| Compound | Symmetry | System | Method | Remark | net spin magnetisation per cell [Bohr magnetons] | Largest local spin magnetic moment μ<sub>spin</sub> [Bohr magnetons] |
|---|---|---|---|---|---|---|
| monoclinic In<sub>2</sub>GaAl<sub>3</sub>N<sub>6</sub> | No. 8 | neutral N vacancy (next to 3 Al and 1 In), 36 atoms/cell | r2SCAN | doubtful | 0.481 | 0.015 |
| Ge3Si3N8 | Pm | C substituting for N (site 4 of 8), 1 in 16 | mBJ | - | 1 | 0.436 |
| rhombohedral InGaMgO<sub>4</sub> | No. 160 | N substituting for O (next to 3 In and 1 Mg), 25% N substitution | mBJ | - | 1 | 0.786 |
| Sr2RuSnO6 | I4/m, no. 87 | Ga incorporated on the Ru sublattice, substituted fraction x = 1/4 | PBEsol | - | 7 | 1.190 |
| WSeTe | - | Cl substituting for Te in a sheet, 1 in 12 | PBE | doubtful | 0.488 | 0.054 |
| erlichmanite (osmium disulfide) | - | Ta substituting for Os, 12.5% Ta substitution | PBE+rVV10L | doubtful: the moment doesn't fit the electron count, so bands are partly filled on this k-mesh | 1.106 | 0.476 |
| orthorhombic Cd<sub>2</sub>Zn<sub>2</sub>S<sub>3</sub>Te | No. 25 | neutral Zn vacancy (next to 2 S and 2 Te), 32 atoms/cell | PBE | doubtful: the moment doesn't fit the electron count, so bands are partly filled on this k-mesh | 0.667 | 0.114 |
| InSi2VO8 | I-4m2 | neutral V-on-Si antisite (site 1 of 2), 36-atom cell | LDA+U | - | 1 | 1.013 |
| rhombohedral Mg<sub>2</sub>Zn<sub>3</sub>O<sub>5</sub> | No. 166 | Cu substituting for Zn (site 1 of 2), 16.7% Cu substitution | r2SCAN | - | 1 | 0.649 |
| monoclinic ScGa<sub>3</sub>Al<sub>2</sub>N<sub>6</sub> | No. 8 | neutral N vacancy (site 1 of 6), 36 atoms/cell | r2SCAN+rVV10 | doubtful: the moment doesn't fit the electron count, so bands are partly filled on this k-mesh | 0.704 | 0.107 |
| perovskite BaZrS3 | Pnma | Cl substituting for S (4-fold site), 4.17% Cl | PBE | doubtful | 0.210 | 0.035 |
| cubic KAgGeF<sub>6</sub> | No. 216 | In substituting for Ge, on 1 of 4 sublattice sites | PBEsol | - | 0.999 | 0.225 |